Calculated properties

an O dangling bond (backed by two Hf) with Cl in place of the O near the interface of amorphous HfO2 on monolayer WSe2, 1.1 Å into the amorphous HfO2 from interface 1 by HSE06+D3(BJ) (remark: one site in one model; shallow levels aren't counted) => stable charge across the gap of monolayer WSe2 0.00 e
splitting of AlH(CH3)Br* into AlHBr* and CH3* on Al-terminated γ-TiAl(110) by rev-vdW-DF2 (remark: this method puts whole depositions too far uphill) => reaction energy (each species adsorbed separately) 0.39 eV